Simulation summary

Compound & Case & Functional & Zn-Cl distance (forming bond) [Å] & Zn-Cl Mayer bond order (forming bond) \\
\hline
transition state for the gas-phase ligand-exchange reaction WO2(C2H5)Cl + Zn(C2H5)2 → WO2(C2H5)2 + Zn(C2H5)Cl & singlet pathway & ωB97X-D3(BJ) & 4.19 & 0.00 \\